a collision-limit estimate on r2SCAN-D4//PBE0-D3(BJ) run on gas-phase reaction NbF5(thf) → NbF5 + THF, thf: tetrahydrofuran (remark: not checked against measurements) finished: upper-limit estimate of log10(k∞ / s⁻¹) at T = 200 °C = 6.6, upper-limit estimate of log10(k∞ / s⁻¹) at T = 300 °C = 8.7, upper-limit estimate of log10(k∞ / s⁻¹) at T = 400 °C = 10.1
a collision-limit estimate on PBE0-D3(BJ) run on gas-phase reaction [SnMe2]2 → 2 SnMe2 (remark: not checked against measurements) finished: upper-limit estimate of log10(k∞ / s⁻¹) at T = 200 °C = 3.5, upper-limit estimate of log10(k∞ / s⁻¹) at T = 300 °C = 6.0, upper-limit estimate of log10(k∞ / s⁻¹) at T = 400 °C = 7.8
a collision-limit estimate on ωB97M(2)//PBE0-D3(BJ) run on gas-phase reaction TaO(NH2)3 → TaO(NH2)2 + NH2 (remark: not checked against measurements; a structure keeps a stray imaginary mode) finished: upper-limit estimate of log10(k∞ / s⁻¹) at T = 200 °C = -29.2, upper-limit estimate of log10(k∞ / s⁻¹) at T = 300 °C = -21.0, upper-limit estimate of log10(k∞ / s⁻¹) at T = 400 °C = -15.3
a collision-limit estimate on PBE0-D3(BJ) run on gas-phase reaction [Cu(OMe)]2 → 2 Cu(OMe) (remark: not checked against measurements) finished: upper-limit estimate of log10(k∞ / s⁻¹) at T = 200 °C = -3.8, upper-limit estimate of log10(k∞ / s⁻¹) at T = 300 °C = 0.0, upper-limit estimate of log10(k∞ / s⁻¹) at T = 400 °C = 2.6